formula; space group; system; functional; remark; result
downeyite (selenium(IV) oxide); -; -; mBEEF; -; median photon energy hν for optical transitions 7.181 eV
orthorhombic BaHfSe3; Amm2; -; DFT (LDA); -; median photon energy hν for optical transitions 2.930 eV
orthorhombic arsenic(III) fluoride (AsF3); Ama2; -; rev-vdW-DF2; -; median photon energy hν for optical transitions 8.713 eV
orthorhombic HfO3; Cmcm; ε_biax = +1% in the (010) plane, all other strains zero; MS0; -; median photon energy hν for optical transitions 9.939 eV
trigonal InGa4AlN6; P3; under uniaxial strain of -0.5% in the [0001] direction; DFT-PBEsol; -; "median photon energy hν for optical transitions 7.122 eV; E_strain 0.307 meV per atom; uniaxial stress (tension positive) -1.534 GPa"
rhombohedral In2Al5P6As; R3m; -; DFT (r2SCAN); -; median photon energy hν for optical transitions 4.970 eV
foordite (tin niobate); -; -; DFT-PBEsol; -; median photon energy hν for optical transitions 5.324 eV
cubic calcium hydride fluoride (CaHF); P-43m; -; DFT (r2SCAN); -; "median photon energy hν for optical transitions 9.382 eV; E − E(F-43m ordering) -7.293 meV per atom"
orthorhombic MgAsP; C222; +1.5% shear deformation between [001] and [010]; AK13; -; median photon energy hν for optical transitions 5.083 eV
tetragonal ZnLuAlSe4; I-4; -; DFT (r2SCAN); -; median photon energy hν for optical transitions 5.912 eV
CsAlSe2O8; P-3m1; at 8 GPa; DFT (r2SCAN); -; median photon energy hν for optical transitions 12.13 eV
monoclinic Ga6As3P2Sb; Cm; under uniaxial strain of +2% in the [001] direction; DFT (r2SCAN); -; "median photon energy hν for optical transitions 3.442 eV; E_strain 3.367 meV per atom; uniaxial stress (tension positive) 2.463 GPa"
hexagonal strontia (SrO); P63/mmc; -2% isotropic strain within the (11-20) plane; HSE06+BSE; -; median photon energy hν for optical transitions 8.005 eV
monoclinic HfZrTiS3Se3; Cm; -; r2SCAN+D3(BJ); -; median photon energy hν for optical transitions 2.812 eV
α-carbon monoxide; P213; under uniaxial strain of -3.6% in the [001] direction; HSE06+D3; -; "median photon energy hν for optical transitions 12.60 eV; E_strain 0.297 meV per atom; uniaxial stress (tension positive) 0.000 GPa"
beta-cesium tin tribromide; -; -; hybrid DFT (HSE06); -; median photon energy hν for optical transitions 5.217 eV
orthorhombic ytterbium(II) iodide (YbI2); Pnnm; +3.6% shear deformation between [001] and [100]; EV93; 4f levels left out; median photon energy hν for optical transitions 7.278 eV
CsPbBr3; P4/mbm; -; TASK; -; median photon energy hν for optical transitions 7.993 eV
β-molybdenum disilicide; -; -; DFT (r2SCAN); -; median photon energy hν for optical transitions 3.285 eV
monoclinic NiN4H6O4; C2/m; at p = 2 GPa; HSE06+BSE; -; median photon energy hν for optical transitions 7.831 eV
monoclinic CaTiAs2O8; C2/m; -; DFT-PBEsol; -; median photon energy hν for optical transitions 7.423 eV
orthorhombic Sb2SO6; Ccce; -; Hartree-Fock; -; median photon energy hν for optical transitions 14.58 eV
tetragonal Cs5AuO2Te; P4/mmm; under uniaxial strain of -1.5% in the [001] direction; revTPSS; -; median photon energy hν for optical transitions 5.709 eV
tetragonal InAlTe2; I4/mcm; initially C2/c; DFT (r2SCAN); -; "median photon energy hν for optical transitions 3.627 eV; total energy with respect to the I4/mcm structure 0 meV per atom"
rhombohedral Y2ScGaO6; R-3; same cell size and shape as Y2ScAlO6; DFT-PBEsol; -; median photon energy hν for optical transitions 8.481 eV
tetragonal Ga2Al2NAs3; P-4m2; -; DFT (r2SCAN); -; median photon energy hν for optical transitions 4.873 eV
SrCaTe4; P4/nbm; -; G0W0+BSE; -; median photon energy hν for optical transitions 4.314 eV
tetragonal HfTa2WO10; P4; at p = 10 GPa; DFT-PBEsol; -; median photon energy hν for optical transitions 7.046 eV
trigonal BaHfSb2O8; P-3m1; -; DFT (r2SCAN); -; median photon energy hν for optical transitions 8.729 eV
rhombohedral RbICl6; R-3m; -; LAK; -; median photon energy hν for optical transitions 4.243 eV
tetragonal lithia (Li2O); I41/amd; -; DFT-PBEsol; -; median photon energy hν for optical transitions 6.264 eV
tetragonal Ag3CuS2; I41/a; -0.8% isotropic strain within the (001) plane; DFT (r2SCAN); -; "median photon energy hν for optical transitions 4.092 eV; E_strain 0.308 meV per atom; ⟨σ∥⟩ (tension positive) -0.237 GPa"